When KV(SO4)2 [C2/m] is calculated with DFT-r2SCAN, the calculated Eg^dir is 0.57 eV. When Mg2TiO4 [Imma] is calculated with DFT-r2SCAN, the calculated Eg^dir is 3.88 eV. We ran DFT-HSE06 on In2ZrI6 [P2_1/c] and found that its calculated Eg^dir is 1.90 eV. Experimentally, CsH (Fm-3m) has a band gap of 4.4 eV (at zero pressure). When CsH [I4_1/amd] is calculated with DFT-HSE06, the calculated Eg^dir is 3.04 eV. We ran DFT-HSE06 on TlBCl4 [P-421c] and found that its calculated Eg^dir is 5.80 eV. We ran DFT-HSE06 on LiLaO2 [P2_1/c] and found that its calculated Eg^dir is 5.51 eV, its D_calc is 5.68 g/cm^3 and its E_compound − E_competing phases is 25 meV per atom. We ran DFT-r2SCAN on K2AuAs [Cmcm] and found that its calculated Eg^dir is 1.25 eV. We ran r2SCAN+rVV10 on alpha-TiNI [Pmmn] and found that its calculated Eg^dir is 0.06 eV. We ran DFT-HSE06 on ZnGaSbTe [P3m1] and found that its calculated Eg^dir is 0.82 eV. We ran DFT-r2SCAN on double perovskite Ba2YSbO6 [Fm-3m] and found that its calculated Eg^dir is 4.76 eV. When KCuIn2Se4 [Cc] is calculated with DFT-HSE06, the calculated Eg^dir is 1.67 eV. When Cu2ZnB2S5 [C2] is calculated with HSEsol, the calculated Eg^dir is 3.24 eV, the D_calc is 4.20 g/cm^3 and the E_compound − E_competing phases is 41 meV per atom. When Sr2SI2 [P-3m1] is calculated with DFT-HSE06, the calculated Eg^dir is 4.49 eV. We ran DFT-HSE06 on KBe2F5 [P321] and found that its calculated Eg^dir is 9.70 eV. We ran r2SCAN+rVV10 on LiBH4 [P4_2/nmc] and found that its calculated Eg^dir is 6.20 eV. We ran DFT-HSE06 on Zr3N3ICl3 [P-1] and found that its calculated Eg^dir is 1.81 eV.